- SnPbGe3Si3 [#6], ε_biax = -0.8% in the (001) plane: DFT (PBEsol) volume per atom 24.7 Å3/atom
- Sc2IrCu [#71]: r2SCAN meta-GGA volume per atom 16.7 Å3/atom
- Cd2HgMgSe4 [#25]: r²SCAN+D3(BJ)+SOC volume per atom 27.8 Å3/atom
- PdAu2Zn2 [R-3m], -0.5% biaxial strain in the (0001) plane: HSE06 hybrid DFT volume per atom 15.6 Å3/atom
- In4SbBi3 [#215]: DFT-LDA volume per atom 35.6 Å3/atom
- SrYPtGa [#38]: r2SCAN meta-GGA volume per atom 26.2 Å3/atom
- Mg3Zn2O5 [#166], at p = 2 GPa: rigid-ion Morse (force field) volume per atom 9.2 Å3/atom
- ZrSi3C4 [#160]: GFN1-xTB (tight binding) volume per atom 12.6 Å3/atom